DFT results

r2SCAN predicts that a (10-10)-oriented film of BiMg$_5$ (~8 Å thick ({11-20} of the parent hexagonal lattice)) has a workfunction of 3.44 eV.

r2SCAN gives cadmium on the gallium site (Cd_Ga) (next to 1 Ga and 3 Se) in a sheet of Ga₃TeSeS (1 in 18) (remark: doubtful: the k-mesh, or the interpolation on it, may be too coarse) a workfunction of 5.45 eV.